| crystal | system | functional | remark | result |
|---|---|---|---|---|
| a-InGaZnO4 at a low density of 5.24 g/cm³ | 96 O atoms, defect-free, quenched sample 4 | r²SCAN | not checked against measurements; a learned potential made the glass | standard deviation of per-atom O 1s binding-energy shifts in the initial-state approximation 0.37 eV; lowest O 1s binding energy relative to the mean over O atoms (initial state) -0.77 eV; initial-state EB,max − ⟨EB⟩ for the O 1s level of these atoms 0.77 eV |
| H2O adsorbed on the α-quartz SiO2 (0001) surface (9.7 geminal silanols nm⁻²) | coverage 0.70 per nm², intact | r2SCAN+rVV10 | - | net Bader charge of the adsorbate 0.03 e; adsorption-induced vacuum level shift -0.15 eV |